When the 119Sn Mössbauer parameters of SnP2O6 (tin(II) metaphosphate) (C2/c) is calculated with r2SCAN, the mean isomer shift against CaSnO3 or SnO2 is 4.32 mm/s. When DyIr2Si2 (P4/nmm) is calculated with r2SCAN, the unscreened plasma energy of free electrons is 4.17 eV, the least unscreened plasma energy over polarisations is 2.36 eV, the lowest plasmon is 20.41 eV, the plasmonic quality −ε1/ε2 at 633 nm is 0.06, the sunlight absorbed by an opaque piece is 45 % and the daylight through a 10 nm film is 30 %. We ran r2SCAN on P3PuTh2 (Immm) and found that its field gradient Vzz (Th) is -0.63 ×10²¹ V/m², its field gradient's asymmetry (Th) is 0.47, its quadrupole coupling size (Th) is 47.3 MHz and its highest NQR line (Th) is 13.6 MHz. We ran r2SCAN on VSbO4 (vanadium antimonate) (Pnna) and found that its electron mass (along b) is 2.2 m_e, its electron mass (along a) is 4.2 m_e and its electron mass (along c) is 4.4 m_e. We ran HSE06 on HgGaSCl (P3m1) and found that its computed band gap is 1.4 eV. We ran HSE06 on Cl8Fe7O18Sb10 (P-1) and found that its computed least direct gap is 2.39 eV and its computed band gap with spin-orbit coupling is 2.37 eV. We ran r2SCAN shifted to the HSE06 gap on Mg2Na3S6Sb (C2/m) and found that its computed onset above band gap is 0.24 eV, its onset of direct absorption at 10 per μm is 2.51 eV, its direct absorption at 589 nm is 0.00 per μm and its efficiency of an ideal solar cell 0.5 μm thick by direct absorption is 15.3 %. We ran r2SCAN on Au3Ba2Si (Pmm2) and found that its electrons per atom (filled shells, Ba 5p) is 6.0, its band centre from the Fermi level (filled shells, Ba 5p) is -13.80 eV, its electrons per atom (filled shells, Au 5d) is 9.8, its band centre from the Fermi level (filled shells, Au 5d) is -4.64 eV, its electrons per atom (filled shells, Si 3p) is 3.6 and its band centre from the Fermi level (filled shells, Si 3p) is -2.32 eV. We ran r2SCAN on Ba2MgPt2 (Immm) and found that its colour CIELAB (L*) is 71, its colour CIELAB (a*) is 6, its colour CIELAB (b*) is 3 and its colour CIELAB (C*) is 7. When C5Zr6 (C2/c) is calculated with r2SCAN, the mean interband ε2 from 800 to 2500 nm is 21. When IrMnTiZr (F-43m) is calculated with r2SCAN, the mean Bader charge (Zr) is 1.54 e, the mean Bader charge (Ti) is 1.41 e, the mean Bader charge (Mn) is -0.54 e and the mean Bader charge (Ir) is -2.42 e. We ran r2SCAN+U shifted to the HSE06 gap on LaO8P2Ti (C2) and found that its refractive index at 589 nm (along b) is 1.75, its refractive index at 589 nm (at 42° from c) is 1.76 and its refractive index at 589 nm (at 46° from a) is 1.82. When CuNa2Sb2 (C2/m) is calculated with r2SCAN+rVV10, the electrons per atom (filled shells, Cu 3d) is 9.8, the band centre from the Fermi level (filled shells, Cu 3d) is -2.89 eV, the electrons per atom (filled shells, Sb 5s) is 1.7, the band centre from the Fermi level (filled shells, Sb 5s) is -9.23 eV, the electrons per atom (filled shells, Sb 5p) is 4.0 and the band centre from the Fermi level (filled shells, Sb 5p) is -2.46 eV. We ran HSE06 on Se6SnSr5 (C2/m) and found that its computed band gap is 2.7 eV. When C18H13F3INO2 (P-1) is calculated with r2SCAN+rVV10, the mean Bader basin volume (C) is 9.6 Å³, the mean Bader basin volume (H) is 6.4 Å³, the mean Bader basin volume (O) is 14.0 Å³, the mean Bader basin volume (N) is 14.6 Å³, the mean Bader basin volume (I) is 45.3 Å³ and the mean Bader basin volume (F) is 14.9 Å³. When BiInPt2Ti2 (I-42d) is calculated with r2SCAN, the quadrupole coupling size (In) is 22.3 MHz, the highest NQR line (In) is 3.71 MHz, the field gradient Vzz (Bi) is 4.63 ×10²¹ V/m², the field gradient's asymmetry (Bi) is 0.00, the quadrupole coupling size (Bi) is 47.2 MHz and the highest NQR line (Bi) is 7.87 MHz.